Calculated properties

When the reaction AlMe2(OiPr) → AlMe(OiPr)* + Me* (dissociative adsorption) on bare Ge(100) with asymmetric dimers in a p(2×2) arrangement (1.28 nm² surface cell) is calculated with r2SCAN+rVV10, the d(Al-Ge) of the new bond, product is 2.46 angstrom and the d(C-Ge) of the new bond, product is 1.97 angstrom.